First-principles data

A surface Hf atom (bonded to 6 O; 0.8 Å below the adsorbate-free surface's top heavy atom) beside intact adsorbed SiMe3Cl on clean m-HfO$_2$(001) (surface coverage 0.95 nm⁻²) was studied in PBEsol ΔSCF on r2SCAN+rVV10 geometries (remark: its lab check passed, but had no case like this; the surface is metastable, as it has a lower form; at best metastable, as a reacted form is lower; a bond of the surface opens; less sure for a transition metal in a compound), where its Hf 4f7/2 binding energy shift relative to the substrate peak equals -0.18 eV.